Computed values

The Cu–Ge complex (Cuᵢ–Ge_Si) in quartz (SiO₂) (#154) (charge 0, spin 1/2, about C1 symmetry, nucleus: Cu with 2 O at 1.93 to 1.98 Å and 1 Ge at 2.33 Å, part of the defect and with the most spin) was studied in hybrid DFT (HSE06) (remark: this charge is never the stable one), where its integrated spin magnetization in the atom's Voronoi volume equals 0.299 electrons, its s-orbital spin population in the atom's PAW sphere equals 0.010 electrons, its p-projected spin magnetization within the atom's PAW sphere equals 0.021 electrons and its d-orbital spin population in the atom's PAW sphere equals 0.196 electrons.
the reaction Ni(Me-amd)* → Ni* + Me-amd* on Ni/Si-terminated NiSi(010) (axes b < a < c) (Me-amd: N,N'-dimethylacetamidinate) was studied in rev-vdW-DF2 (remark: this method missed its lab check; the barrier may be too low, as DFT didn't follow the whole path), where its activation barrier relative to the adsorbed reactant equals 0.50 eV.
NH₃(ads) → NH₂(ads) + H(ads) on Mo(110) at an I precoverage of 6.2 nm⁻² (slab cell with a surface area of 1.12 nm²) was studied in harmonic transition-state theory on optB88-vdW//rev-vdW-DF2 (remark: the same calculation in rev-vdW-DF2 missed its lab check on clean surfaces' barriers), where its log10(k_1/s⁻¹), forward step, T = 200 °C equals 2.9, its log10(k_1/s⁻¹), forward step, T = 300 °C equals 4.5, its log10(k_1/s⁻¹), forward step, T = 400 °C equals 5.7 and its lg(k_rev/s⁻¹) at 300 °C, site-normalised, unit coverages equals -0.3.
Within transition-state theory on r²SCAN+rVV10, the reaction Si-C + HBr → Si-Br + H-C of one molecule with one Si-C bond in amorphous SiOCN with 11 at.% H (Si₄₀O₄₀N₁₈C₁₀H₁₄ model) (for one 1.88 Å bond taken as typical, with C (coordinated to 2 H and 2 Si, at 106°, 106° and 129° to the bond) displaced from the attacked Si (coordinated to 2 O, 1 N and 1 C)) (remark: not checked against measurements; the glass is a bond-switching model; rough, as the saddle's unstable mode wasn't resolved; no tunnelling or back reaction) is found to have a log10(A/s⁻¹) at 900 °C (ZPE term included in A) of 11.9.
A Ga atom (bonded to 4 O and 1 H; to 4 O without the defect; 1.92 Å from the defect) at interstitial H (charge -1; as H on metal; nearest metals Ga at 1.6 Å, Ga at 1.9 Å, Zn at 3.1 Å, In at 3.1 Å and Ga at 3.4 Å) in amorphous In-Ga-Zn oxide (In:Ga:Zn = 2:1:2) was studied in DFT (r2SCAN) (remark: not checked against measurements; a learned potential made the glass; usually not the lowest form at this charge; includes a lasting rearrangement of the glass; without the cell's charged background, about 0.2 eV higher per unit of positive charge; with the core hole its sign may differ), where its Ga 1s binding energy shift without final-state effects, relative to the Ga average in the defect-free film equals 0.12 eV and its initial-state Ga 1s core-level binding energy shift relative to the same atom in the defect-free structure equals -0.02 eV.
Within DFT (PBEsol), a random distribution of Zr on the Si sublattice of Zr₂Si (#140) (concentration 19% on the silicon sublattice, 6.2 per 100 sites overall) is found to have a typical nearest-neighbour Si–Si separation of 2.66 Å, a typical interatomic distance from silicon to the closest zirconium atom of 2.76 Å and a typical nearest-neighbour Zr–Zr separation of 2.92 Å.
Within r²SCAN-D4/SMD//B3LYP-D4, the aqueous oxidation of the Si-Si bond of Si(OH)3-SiH2BH3⁻ (a cluster model of boron-doped silicon) by peracetic acid (with 3 extra water molecules treated explicitly, 1 mol L⁻¹ etchant, oxidation via a multistep mechanism) (remark: this method missed its lab check) is found to have a ΔG of the reactant complex vs. separated reactants (25 °C) of 9.3 kJ mol⁻¹, a G_rel of the 1st TS (forming Si–O bond, 25 °C, zero at separated reactants) of 78.0 kJ mol⁻¹, a ΔG of the first intermediate (adduct) vs. separated reactants at 25 °C of 58.1 kJ mol⁻¹, a relative Gibbs energy of the adduct INT2 (25 °C, separated reactants as zero) of 46.9 kJ mol⁻¹, a Gibbs energy of the third transition state relative to the separated reactants (Si-O forms, Si-Si breaks, O-O breaks and 2 H transfers, 25 °C) of 38.9 kJ/mol and a free energy of the product complex with respect to the isolated reactants at 25 °C of -531.5 kJ mol⁻¹.
a rearranged form of bare C54-TiSi2(001), after adsorbing 7.7 I per nm² (1.57 nm² cell) was studied in r²SCAN+rVV10 (remark: a rebuilt layer, which a real surface needn't reach; from a provisional projection), where its ICOHP before modification, averaged over the intact back bonds to the Si and Ti neighbors of surface Ti that goes on to bind 1 added I equals -1.88 eV and its average ICOHP per intact back bond to Si or Ti on the modified surface, for surface Ti coordinated by 1 added I equals -1.58 eV.
Within PBEsol on HSE06 geometries, the vacancy–Ga complex (Vac_Si–Ga_Si) in zincblende Si₀.₅Ge₀.₅ (an ordered alloy, charge 0, spin 1/2, about C1 symmetry, nucleus: Si with 4 Ge at 2.39 to 2.41 Å, 2.4 Å from the atom with the most spin) is found to have an integrated spin magnetization in the atom's Voronoi volume of 0.035 electrons.
Within detailed balance with unit sticking on RPBE//rev-vdW-DF2, adsorbed SiCl₂I₂ on the silicon-terminated (210) surface of HfSi (indexed with b < c < a) (remark: the same calculation in rev-vdW-DF2 missed its lab check on binding energies; a pose with a barely broken bond is lower; some starts fell apart, so it may be short-lived) is found to have a log10 k_des (s⁻¹) at 200 °C of 8.5, a log10 k_des (s⁻¹) at 300 °C of 9.9 and a log10 k_des (s⁻¹) at 400 °C of 10.9.
bond scission in SiH₂I₂* yielding SiH₂I* + I* on Si-terminated TaSi₂(101̄2) after adsorption of an additional 11.8 Si atoms nm⁻² (slab cell with a surface area of 1.53 nm²) was studied in rev-vdW-DF2 (remark: this method missed its lab check on clean surfaces' barriers; it binds differently on the clean surface), where its difference in gas-referenced transition-state energy between the covered and clean surfaces (covered − clean) equals 0.64 eV.
An additional atom of silver in Ti (#194) (having replaced one Ti by kick-out, that Ti pushed off its site) was studied in DFT (r2SCAN), where its atomic magnetic moment of silver equals 0 μ_B, its relaxation volume equals 16.2 Å3 and its d_min(Ag-Ti) equals 2.83 Å.